First-principles data

* a-InGaZnO₄, O atom (bonded to 1 In, 1 Ga and 1 Zn; 2.47 Å from the defect) at interstitial H (charge -1; as a hydroxyl; nearest metals Zn at 2.4 Å, Zn at 2.5 Å, In at 2.6 Å, Zn at 3.0 Å and Ga at 3.4 Å): LAK on r²SCAN geometries (remark: such values missed their lab check; a learned potential made the glass; metals trap two of the electrons, and in HSE06 such forms are almost never as stable as charge +1) electric quadrupole coupling constant C_Q of the O-17 nucleus 4.30 MHz